compound & symmetry & method & remark & result \\
\hline
Al$_4$N$_3$As & Pmm2 & PET-OMAD-S (machine-learned potential) & - & formation energy -0.99 eV per atom \\
Hg5 S1 Se1 Te3 & R3m & DFT (r2SCAN) & without LO-TO splitting & ω$_{max}$(Γ) 240 1/cm \\